Computed values

LaPt2B2C (space group I4/mmm), r2SCAN structure | r2SCAN meta-GGA | average Fermi velocity 6.25 ×10⁵ m/s
gas-phase reaction SiBr2I2 → SiBr2I + I | ωB97M(2)//PBE0-D3(BJ) | reaction enthalpy at 298 K 285.4 kJ mol⁻¹